Simulation summary

amorphous La66Al29Si5 oxide
functional: r²SCAN with HSE06's shift
remark: a learned potential made the glass
calculated Tauc gap: 5.42 eV
refractive index at 633 nm: 1.952

amorphous Hf60Zr25Si15 oxide
functional: r²SCAN with HSE06's shift
remark: a learned potential made the glass
calculated Tauc gap: 5.37 eV
refractive index at 633 nm: 2.049